First-principles data

Compound & Space group & System & Functional & Remark & Surface formation energy [J/m2] \\
\hline
hexagonal IrLa(10$\bar{1}$0) surface & P6$_{3}$/mmc & 15.4 Å film & vdW-DF-cx & doubtful: it includes the strain energy of another functional's geometry & 1.40 \\
monoclinic GaSn$_{2}$CuO$_{4}$(100) surface & C2/m & 11.3 Å film & r2SCAN meta-GGA & - & 0.26 \\
tetragonal EuLi$_{2}$GeS$_{4}$(100) surface & I$\bar{4}$2m & 9.7 Å film & r2SCAN meta-GGA & - & 0.50 \\
cubic Cu$_{2}$YLa(110) surface & Fm$\bar{3}$m & 7.5 Å film & r2SCAN meta-GGA & - & 1.00 \\
BaPt2GeBi & P21/m & (100) surface, 19.1 Å film & MS-PBEl & doubtful: it includes the strain energy of another functional's geometry & 0.60 \\
monoclinic Cu$_{7}$Pt$_{5}$(010) surface & C2/m & 12.1 Å film & PET-OMat-S (machine-learned potential) & - & 1.62 \\
rhombohedral Al$_{2}$HfSc$_{4}$(0001) surface & R$\bar{3}$m & 14.5 Å film & HSE06 hybrid DFT & doubtful: it includes the strain energy of another functional's geometry & 1.30 \\
monoclinic FeZr$_{2}$Si$_{2}$(010) surface & C2/m & 3.9 Å film & r2SCAN meta-GGA & doubtful: the cells may be in different spin or electronic states, so their differences needn't come from the stated change & 2.49 \\
hexagonal Ni$_{2}$W(10$\bar{1}$0) surface & P6/mmm & 7.0 Å film & AM05 & - & 3.31 \\
tetragonal CuPd$_{2}$Hf(110) surface & P4/mmm & 7.1 Å film & PET-OMat-S (machine-learned potential) & - & 1.38 \\
trigonal In$_{2}$ScN$_{3}$(11$\bar{2}$0) surface & P3m1 & 7.0 Å film & DFT (PBEsol) & - & 1.51 \\
rhombohedral Ni$_{2}$Se$_{3}$(0001) surface & R$\bar{3}$c & 5.2 Å film & PET-OMat-S (machine-learned potential) & - & 0.43 \\
tetragonal InPdTiZr(110) surface & P4mm & 6.4 Å film & HSE06 hybrid DFT & doubtful: it includes the strain energy of another functional's geometry & 1.36 \\
hexagonal AlNbTi(11$\bar{2}$0) surface & P6$_{3}$/mmc & 9.2 Å film & DFT (PBEsol) & - & 2.31 \\
Ru2Ni3Cu2 & R-3m & (11-20) surface, 6.5 Å film & r2SCAN meta-GGA & - & 2.29 \\
B2 TlLa(110) surface & - & 13.9 Å film & HSE06 hybrid DFT & doubtful: it includes the strain energy of another functional's geometry & 0.80 \\
rhombohedral In$_{5}$N$_{3}$P$_{2}$(11$\bar{2}$0) surface & R3m & 7.5 Å film & r²SCAN+D3(BJ)-ATM & - & 0.81 \\
monoclinic SrSb$_{2}$(010) surface & P2$_{1}$/m & 10.8 Å film & HSE06 hybrid DFT & doubtful: it includes the strain energy of another functional's geometry & 0.63 \\
monoclinic AgLa$_{2}$Si$_{2}$(010) surface & C2/m & 4.4 Å film & DFT (PBEsol) & - & 1.19 \\
Zr4GeC2S & P-6m2 & (11-20) surface, 6.7 Å film & WC & doubtful: it includes the strain energy of another functional's geometry & 2.38 \\
MgIrZn2 & I4/mmm & (100) surface, 7.6 Å film & r2SCAN meta-GGA & - & 1.55 \\
orthorhombic Cu$_{3}$GeO$_{4}$(010) surface & Pmn2$_{1}$ & 10.9 Å film & r2SCAN meta-GGA & - & 0.42 \\
Sr2N2Cl & C2/c & (010) surface, 4.1 Å film & DFT (PBEsol) & - & 0.72 \\
monoclinic In$_{4}$ScN$_{5}$(010) surface & Cm & 7.0 Å film & DFT (PBEsol) & - & 1.47 \\
monoclinic CuAl(010) surface & P2$_{1}$/m & 10.0 Å film & PET-OMAD-S (machine-learned potential) & doubtful & 1.39 \\
tetragonal GaFeV(110) surface & I4mm & 18.1 Å film & MACE-MPA-0 (machine-learned potential) & - & 1.82 \\
monoclinic Ag$_{2}$Au$_{8}$Sc(100) surface & C2/m & 14.3 Å film & HSE06 hybrid DFT & doubtful: it includes the strain energy of another functional's geometry & 0.95 \\
tetragonal W$_{5}$V$_{4}$Nb(110) surface & P4/mmm & 6.5 Å film & r2SCAN meta-GGA & - & 3.14 \\
tetragonal Zn$_{2}$Cu$_{4}$Ca(101) surface & I4/mmm & 11.7 Å film & r2SCAN meta-GGA & - & 1.36 \\
LaIr2Ge2 & P4/nmm & (100) surface, 6.4 Å film & r2SCAN meta-GGA & - & 1.40 \\
monoclinic Y$_{5}$CaSe$_{6}$(010) surface & C2/m & 6.0 Å film & PET-OMat-S (machine-learned potential) & - & 0.86 \\
rhombohedral Sc$_{2}$YN(11$\bar{2}$0) surface & R$\bar{3}$m & 8.1 Å film & r2SCAN meta-GGA & - & 1.29 \\